bare Ru(0001), RuO4 adsorbed on a full inhibitor layer of butylamine (bound by BuNH2 → C4H10N* + ½ H2; 2.5 per nm²), 1.57 nm² cell
functional: r²SCAN+rVV10
d_min(Ru_mol–Ru_surf): 2.60 Å
minimum O(molecule)–Ru(surface) distance: 1.92 Å
Ru height of the precursor above the pristine layer's top heavy atom: -2.0 Å
Bader net charge of the adsorbate: -2.02 e